Computed values

We ran r2SCAN meta-GGA on Ti migration by the vacancy mechanism in Hf in P63/mmc (on Hf's site, paired with a vacancy of Hf) and found that its local magnetic moment on Ti in the most stable configuration is 0 μB, its defect-induced volume change upon relaxation, lowest-energy state is -13.1 Å^3 and its nearest titanium-hafnium separation in the lowest-energy state is 3.07 Å.